unsupported 8-cation-layer (011) slab cleaved from ferroelectric o-Hf0.5Zr0.5O2 (Pca21), pristine surfaces, applied biaxial strain +1.5%, c-axis polarization, Hf and Zr occupying alternate cation planes | r²SCAN+rVV10 (remark: not checked against measurements; it may have no barrier to the lower form; only metastable) | spacing between cation layers 7 and 8 (counted from the polarization's positive face) 1.450 Å